Simulation summary

Formula, Case, Functional, Remark, Jump length across the barrier [Å], Largest net host-atom displacement for the hop across the barrier [Å], "Migration energy Em for that individual jump from its shallower side, computed with coarser settings [eV]", Energy barrier for that single jump from its lower-energy side at coarser settings [eV]
"SiO2 (amorphous, Si:OH = 6:1, model formula Si36O75H6)", "one NO molecule, at one cell's bottleneck, in a ring of 6 Si and 6 O atoms, centred 1.96 Å from the nearest atom of the undisturbed glass, closest contact N to O 2.40 Å", r²SCAN+rVV10, the glass is a bond-switching model; the search can miss sites where the gas takes an electron or reacts, 5.6, 0.3, 0.96, 1.32